r²SCAN gives Sc2IrGa in P4/mmm a density of 8.29 g/cm³, an energy above competing phases of 15 meV/atom, a cohesive energy of 5.39 eV/atom and a states at Fermi level of 0.54 per eV per atom.
r²SCAN+rVV10 predicts that FeMnSn4 in I422, #97 has a density of 8.22 g/cm³, an energy above competing phases of 46 meV/atom, a cohesive energy of 3.65 eV/atom and a states at Fermi level of 0.46 per eV per atom.
r²SCAN predicts that BFMg2O3 in Pnma, #62 has a density of 3.09 g/cm³, an energy above competing phases of 4 meV/atom and a cohesive energy of 5.82 eV/atom.
r²SCAN gives CsCuSe2 in P2_1/c, #14 a density of 5.08 g/cm³, an energy above competing phases of 52 meV/atom and a cohesive energy of 3.09 eV/atom.
r²SCAN gives ThRu2P2 in Pnma a density of 10.03 g/cm³, an energy above competing phases of -32 meV/atom and a cohesive energy of 6.20 eV/atom.
r²SCAN+U gives BaMn2O4 in Pbcm a density of 5.55 g/cm³ and an energy above competing phases of 63 meV/atom.
r²SCAN gives Co8Sn4Y3 in P6_3mc, #186 a density of 7.86 g/cm³, an energy above competing phases of 83 meV/atom, a cohesive energy of 4.49 eV/atom and a states at Fermi level of 0.56 per eV per atom.
r²SCAN gives Hf3Sn in Cmcm, #63 a density of 12.69 g/cm³, a cohesive energy of 5.88 eV/atom and a states at Fermi level of 0.662 per eV per atom.
r²SCAN predicts that C3Hf2Ti2 in R-3m, #166 has a density of 8.90 g/cm³, an energy above competing phases of 77 meV/atom and a states at Fermi level of 0.49 per eV per atom.
r²SCAN+rVV10 predicts that Se3TeZn4 in R3m, #160 has a density of 5.46 g/cm³, an energy above competing phases of 23 meV/atom and a cohesive energy of 2.90 eV/atom.
r²SCAN predicts that MnPt7 in Fm-3m, #225 has a density of 19.44 g/cm³, an energy above competing phases of -2 meV/atom, a cohesive energy of 5.62 eV/atom and a states at Fermi level of 1.15 per eV per atom.
r²SCAN+rVV10 predicts that Bi2ZnO4 in C2/m has a density of 8.83 g/cm³, an energy above competing phases of 57 meV/atom and a cohesive energy of 3.98 eV/atom.